When rutile tin dioxide (+3% biaxial strain in (001), no Poisson relaxation) is calculated with DFT-LDA (remark: doubtful), the lowest optical phonon at the zone centre (negative if imaginary) is 138.3 cm⁻¹. We ran GGA-PBE on ferroelectric orthorhombic hafnium oxide (remark: doubtful: it includes the strain energy of another functional's geometry) and found that its formation energy is -3.59 eV per atom. In experiments on HfO2 (phase not stated), the formation enthalpy is -1113 kJ/mol (298 K). When trigonal AlIn2NAs2 [P3m1, No. 156] (under 4.5 GPa pressure) is calculated with GGA-PBE, the volume is 21.2 Å³ per atom. When Tl3VSe4 [I-43m] is calculated with GGA-PBEsol, the mean electron effective mass is 1.31 electron masses.